Simulation summary

Q: What does optB86b-vdW on r2SCAN geometries give for vacancy-assisted gallium migration in Os (P6₃/mmc) (on Os's site, paired with a vacancy of Os) (remark: not checked against measurements)?
A: The migration barrier (within the (001) plane) is 2.95 eV, the upper bound on the migration barrier (in all three dimensions) is 3.03 eV, the top of the highest hop in which the guest moves (above the lowest guest-vacancy pair) is 0.55 eV and the solute-vacancy binding energy (positive if they attract) is 0.53 eV.

Q: What does r2SCAN meta-GGA give for Ag substituting for Ru in amorphous Ru₅₀Ti₅₀ (mean over sites) (remark: not checked against measurements; a learned potential made the glass)?
A: The substitution energy (against bulk Ag and bulk Ru) is 1.20 eV.

Q: What does rev-vdW-DF2 give for the surface reaction H₂(a) → 2 H(a) on molybdenum (321) precovered with 1.8 ethylbenzene (PhEt) molecules per square nanometre (1.67 nm² cell, PhEt: ethylbenzene) (remark: this method missed its lab check on clean surfaces' barriers)?
A: The reverse activation barrier from the separately adsorbed products is 1.17 eV and the energy of the transition state relative to the gas-phase reactant is -0.32 eV.

Q: What does HSE06 hybrid DFT give for the calcium–fluorine complex (Ca_Al–F_O) in α-Al₂O₃ (in its lowest form at each charge) (remark: not checked against measurements)?
A: The transition level above valence band (0/-2) is 7.67 eV, the pressure coefficient of the transition level's height above the valence band (0/-2) is 17 meV/GPa and the pressure coefficient of the transition level's depth below the conduction band (0/-2) is 34 meV/GPa.

Task: estimate the r2SCAN meta-GGA result for an O atom (bonded to 1 In, 1 Ga and 2 Zn; 3.97 Å from the defect) at an O vacancy with one H 3.6 Å away (charge -1; as H on metal; the missing O was bonded to 3 In and 1 Ga; the metals nearest to the vacant site are Zn at 1.5 Å, Ga at 1.6 Å, In at 2.5 Å, Zn at 2.8 Å and Zn at 3.5 Å) in a-InGaZnO (In:Ga:Zn = 3:1:2) (remark: such values missed their lab check; a learned potential made the glass; it may ionize in a larger cell; metals trap two of the electrons, and in HSE06 such forms are almost never as stable as charge +1).
Answer: quadrupole coupling C_Q of ¹⁷O -2.83 MHz and field-gradient asymmetry η 0.40

Q: What does TASK give for In_Hf defect near the interface between amorphous HfO₂ and the amorphous In₃GaZn₂O₈ beneath it (1.2 Å into the amorphous HfO2 from interface 1, at a site bonded to 6 O) (remark: one site in one model; one charge is only metastable; the same calculation in HSE06 missed its lab check)?
A: The transition level above valence band of amorphous In3GaZn2O8 (0/-1) is -1.23 eV.

Task: estimate the r2SCAN meta-GGA result for an O atom (bonded to 2 In, 1 Ga and 1 Zn; 2.95 Å from the defect) at an O vacancy holding one H (charge -1; as H on metal; the missing O was bonded to 2 In and 1 Ga; nearest metals Ga at 1.9 Å, In at 2.3 Å, In at 2.3 Å, In at 3.3 Å and In at 3.5 Å) in a-InGaZnO (In:Ga:Zn = 3:2:1) (remark: such values missed their lab check; a learned potential made the glass; it may ionize in a larger cell; metals trap two of the electrons, and in HSE06 such forms are almost never as stable as charge +1).
Answer: quadrupole coupling C_Q of ¹⁷O 3.10 MHz and field-gradient asymmetry η 0.45

Q: What does r2SCAN on HSE06 geometries give for F on O's site next to La on Zr's site in HfZrO4 (Pc) (polar orthorhombic phase, Hf and Zr in alternate (001) planes, charge +1, spin 1/2, on the O site with 2 Hf and 1 Zr at a mean 2.11 Å, about C1 symmetry, nucleus: La with 7 O at 2.29 to 2.94 Å and 1 F at 2.47 Å, part of the defect, 2.32 Å from the atom with the most spin) (remark: a lower, rearranged state exists)?
A: The net spin on the atom (in its Voronoi cell) is 0.034 electrons.